According to HISS, V_O near the a-HfO2/a-In2O3 interface (0.6 Å deep in the a-In2O3 layer measured from interface 1, bonded to 1 Hf and 2 In) (remark: one site in one model; one charge is only metastable; the glass itself may hold the carrier; a lower state of another sort isn't counted; a lower structure may be missing; the same calculation in HSE06 missed its lab check) has a trap energy ET − EV for the +2/+1 transition, with respect to the a-In2O3 valence band of 3.47 eV.